DFT results

With MACE-MPA-0 (machine-learned potential), we obtain for Rb$_{3}$NbO$_{4}$ (I4/mmm) (remark: without LO-TO splitting) an ω$_{max}$(Γ) of 733 1/cm.
With HSE06+D3, we obtain for AlS (P63/mmc) (at 1.5 GPa) a theoretical VBM–CBM gap of 2.26 eV.
With PET-MAD-S 1.6 (machine-learned potential), we obtain for LiZn$_{2}$AlSe$_{4}$ (I$\bar{4}$) an arithmetic mean of the Voigt and Reuss shear moduli of 25.68 GPa, a VRH Young's modulus of 65.82 GPa, a C$_{11}$ of 72.01 GPa, a C$_{12}$ of 39.97 GPa, a C$_{13}$ of 38.80 GPa and a C$_{33}$ of 73.04 GPa.
With PBEsol, we obtain for GaAl$_{2}$PSb$_{2}$ (P3m1) an arithmetic mean of the Voigt and Reuss shear moduli of 31.17 GPa, a VRH Young's modulus of 79.40 GPa, a C$_{11}$ of 101.1 GPa, a C$_{12}$ of 36.81 GPa, a C$_{13}$ of 32.54 GPa and a C$_{33}$ of 121.1 GPa.
With WC, we obtain for MgRh$_{2}$Si (Fm$\bar{3}$m) a density of states N(E) averaged over approximately E$_{F}$ ± 0.2 eV of 0.366 states/eV per atom and an average Fermi velocity of 4.254 10⁵ m/s.
With PBEsol, we obtain for LiCaZn4Ga2Al2 (C222) (remark: doubtful: the cell and its end members may not have kept one structure) an alloy formation enthalpy from the I$\bar{4}$m2 parent compounds CaZn$_{2}$GaAl and LiZn$_{2}$GaAl of 4.858 meV per atom.
With r2SCAN, we obtain for Sc$_{4}$AsSe$_{3}$ (Cmmm) a density of states N(E) averaged over approximately E$_{F}$ ± 0.2 eV of 0.486 states/eV per atom.
Calculations on TiCu$_{4}$Al$_{3}$ (I4/mmm) with AM05 (remark: doubtful: it includes the strain energy of another functional's geometry) yield a formation energy per atom of -0.22 eV per atom.
Calculations on LiHfIrGe (F$\bar{4}$3m) (+4.5% shear strain between [001] and [110]) with B3PW91 yield a theoretical E$_{g}$ (direct) of 2.391 eV.
Calculations on MnBeZn$_{2}$O$_{4}$ (I$\bar{4}$2m) with GW (G0W0 from r2SCAN) yield a theoretical VBM–CBM gap of 2.14 eV.
With vdW-DF3-opt2, we obtain for ordered InTe$_{0.5}$Se$_{0.5}$ (Cm) an alloy formation enthalpy from the R3m parent compounds InSe and InTe of 7.744 meV per atom.
With PET-OMat-S+D3(BJ) (machine-learned potential), we obtain for ordered Cd$_{0.75}$Zn$_{0.25}$S (P$\bar{4}$3m) a formation energy per atom of -0.72 eV per atom.